Simulation summary

corundum-type In2O3 (R-3c), (01-12) surface, ending in O over In, from the bulk band edges; DFT (r2SCAN); EA: 4.7 eV; vs experiment: In2O3 (Ia-3): electron affinity 4.5 eV
Sc₃RuZn₂(1 0 0) (P4/mmm), outermost layer a half layer of Sc, subsurface RuZn₂; DFT (r2SCAN); γ_surf: 1.8 J/m2
Ca₃Ga₂N₄ (C2/c), Gaᵢ; r²SCAN with HSE06 band edges; ZPL energy for electron capture by the +2 charge state: 1.64 eV; reorganisation energy λ for electron capture by a centre of charge +2: 1.07 eV
Au₀.₀₆₇Ga₀.₉₃₃Sb (F-43m), random-alloy phase; r²SCAN+rVV10 (remark: Its Au was calculated without spin, though such an ion may have a moment. In our three tests the state with spin was the lower, so these values may be a wrong state's); mean separation between nearest-neighbor gallium and antimony atoms: 2.64 angstrom; mean separation between nearest-neighbor gold and antimony atoms: 2.65 angstrom
scheelite strontium tungsten oxide (I4₁/a), Wᵢ; r²SCAN with HSE06 band edges (remark: further charges may be stable); ε(+4/+3) − E_v: 1.90 eV; E_c − ε(+4/+3): 4.14 eV; ε(+3/+2) − E_v: 2.46 eV; E_c − ε(+3/+2): 3.58 eV; ε(+2/+1) − E_v: 3.52 eV; E_c − ε(+2/+1): 2.53 eV
SrSi(AsO₄)₂(0 0 1) (C2/m), outermost layer a half layer of Sr, subsurface O; DFT (r2SCAN); surface LUMO depth below the bulk conduction band minimum: 0.34 eV; scalar surface stress ½ Tr f (positive if tensile): -0.2 N/m
PdGa₅(1 1 0) (I4/mcm), outermost layer a half layer of Ga, subsurface Ga; DFT (r2SCAN); out-of-plane displacement of outer gallium atoms (positive away from the slab centre): -0.34 angstrom
CrTi₂O₅ (P-1); r²SCAN+U; energy above the ground-state hull: 0.0 meV per atom; density: 4.48 g/cm3
cubic zinc monosulfide, (Na_Zn–V_Zn) defect complex; hybrid DFT (HSE06) (remark: Na_Zn–v_Zn can rearrange into a lower defect); association energy for E_F = E_v + E_g/2 (> 0 is attractive): -0.58 eV; association energy for n-type limit, E_F = E_c (> 0 is attractive): -0.92 eV
Bi₃In₅S₁₂ (C2/m), hole self-trapping; DFT (r2SCAN) (remark: no self-trapped carrier was found); polaron self-trapping energy: 0.00 eV
distorted perovskite strontium hafnium sulfide, F_S, Wyckoff position 4c at (0.48, 0.25, 0.59), growth conditions giving the defect its lowest formation energy; r²SCAN with HSE06 band edges; formation energy at the VBM for charge state +1: -1.34 eV; formation energy at the VBM for charge state 0: 0.97 eV
CdSbS2Cl (Pnma), Cl on S's site, site 4c at 0.24 0.25 0.33; DD-RSH-CAM; ε(+1/−1) − E_v: 2.21 eV; E_c − ε(+1/−1): 0.44 eV
ordered Mg₀.₅Cd₀.₅Te(11-20) (R3m), outermost layer MgCdTe₂, subsurface MgCdTe₂; r²SCAN+rVV10; γ_surf: 0.4 J/m2
CuMn(PO4)2 (P21/m), (011) surface, ending in O over Cu and O, from the bulk band edges; DFT (r2SCAN); ionization potential: 8.2 eV
Y₀.₃₆₇In₀.₆₃₃N (P6₃mc), random-alloy phase; DFT (r2SCAN); volume per atom: 16 Å3/atom
double perovskite LiLa₂SbO₆(0 1 0), outermost layer O, subsurface O; DFT (r2SCAN); out-of-plane displacement of outer oxygen atoms (positive away from the slab centre): -0.26 angstrom